With HSE06 hybrid DFT, we obtain for the Sb(3d5/2) photoemission peak of monoclinic silver antimony sulfide [C2/c] a BE relative to the VBM of 525.81 eV. Calculations on mobile holes (h⁺) in AuInO2 [R-3m] with HSE06 + spin-orbit coupling yield a maximum S²σ/τ at 300 K of 50 ×10¹⁰ W/(m K² s), a maximum S²σ/τ at 600 K of 110 ×10¹⁰ W/(m K² s) and a maximum S²σ/τ at 900 K of 140 ×10¹⁰ W/(m K² s). Calculations on La3CuSnSe7 [P63] with r2SCAN meta-GGA yield a band gap energy Eg (r2SCAN+rVV10, 300 K) of 1.32 eV. With r2SCAN meta-GGA, we obtain for ordered Sn0.75Ge0.25 [P-4m2] (T/K = 600) a 50% quantile of the κL-weighted phonon frequency distribution of 34 cm⁻¹ and a 90% quantile of the κL-weighted phonon frequency distribution of 80 cm⁻¹. With r2SCAN + spin-orbit coupling, we obtain for mobile electrons in Sr2CaMoO6 [Pmmn] a S (900 K, doping 1e+18 cm⁻³) of -774 μV/K, a S (900 K, doping 1e+19 cm⁻³) of -576 μV/K, a S (900 K, doping 1e+20 cm⁻³) of -378 μV/K and a S (900 K, doping 1e+21 cm⁻³) of -189 μV/K. Calculations on terbium aluminum borate [R32] with r2SCAN meta-GGA yield an isochoric specific heat capacity (298 K) of 0.611 J g⁻¹ K⁻¹. With r2SCAN meta-GGA, we obtain for ScNi4As2 [P42/mnm] a bulk resistivity at room temperature of 36 μΩ-cm. With r2SCAN meta-GGA, we obtain for wurtz-kesterite Li2ZnSnSe4 an elastic stiffness constant C11 of 67.7 GPa, an elastic stiffness constant C12 of 20.2 GPa, an elastic stiffness constant C13 of 20.3 GPa, an elastic stiffness constant C22 of 60.0 GPa, an elastic stiffness constant C23 of 27.7 GPa and an elastic stiffness constant C33 of 51.3 GPa. Calculations on Sc2Zr8O19 [P-4m2] with r2SCAN meta-GGA (remark: has imaginary modes) yield a phonon ω_min (imaginary modes negative) of -184 cm⁻¹, a highest phonon frequency ω_max of 769 cm⁻¹ and a frequency of the highest longitudinal optical (LO) mode at the Γ point of 738 cm⁻¹. With r2SCAN meta-GGA, we obtain for LaFeSi2 [Cmcm] an RMS atomic displacement (La, a axis, 298 K) of 0.067 Å, an rms displacement of La along the b axis at 298 K of 0.074 Å, a root-mean-square displacement of lanthanum along the c axis at 298 K of 0.069 Å, an RMS atomic displacement (Fe, a axis, 298 K) of 0.085 Å, an rms displacement of Fe along the b axis at 298 K of 0.072 Å and a root-mean-square displacement of iron along the c axis at 298 K of 0.078 Å. With r2SCAN+rVV10 and r2SCAN, we obtain for SrLaAsTe [R3m] an electron polaron coupling constant α of 0.996, an electron polaron binding energy Ep of 23 meV, a polaronic electron mass of 0.45 m_0, a hole Fröhlich coupling constant of 1.10, an Eb (hole polaron) of 26 meV and an effective mass of the hole polaron of 0.66 m_0. Calculations on MgTiIrAl [F-43m] with r2SCAN meta-GGA yield a maximum polar-mode LO frequency ωLO of 373 cm⁻¹.